Simulation summary

Crystal  Case  Theory  Remark  Zero-phonon line (ZPL) for hole capture at q = 0 [eV]  Relaxation energy for hole capture in charge state 0 [eV]  Average vibrational quantum for hole capture by a center of charge 0 [meV]  Lower-bound estimate of the Huang–Rhys parameter S for hole trapping in charge state 0  Classical barrier ΔEb for non-radiative hole capture in the 0 charge state [eV]  Free-to-bound emission peak (radiative hole capture, initial q = 0) [eV]
β-dimagnesium silicate  Si antisite on the Mg site, Wyckoff position 8g (0.25, 0.63, 0.25)  r2SCAN with HSE06 band edges  further charges may be stable  4.61  1.67  74  22.6  1.30  2.95